Calculated properties

r2SCAN+rVV10 shifted to the HSE06 gap predicts that PbBiO2(NO3) (space group Cm) has a n(589 nm) nearly ⊥ ab of 2.17, a real part of the refractive index at 589 nm with the electric field 3° off the a axis of 2.19 and a b-axis refractive index at 589 nm of 2.20.

r2SCAN+rVV10 shifted to the HSE06 gap gives triclinic C₁₈H₁₀Cl₂N₄O₄ (space group P1̄) a real part of the refractive index at 589 nm with the electric field 40° off the a axis of 1.67, a principal refractive index at 589 nm (axis inclined 47° to c) of 1.87 and a refractive index at 589 nm in a direction 26° from the b axis of 2.01.